DFT results

We ran r2SCAN+rVV10 on wurtzite AlN doped with 8.33% Y on the cation sites, with the dopants aligned in continuous columns along the c axis (Al44Y4N48 supercell, zero stress) (remark: this method missed its lab check) and found that its optical dielectric constant normal to the c-axis is 4.48 and its ε∞,∥ is 4.57.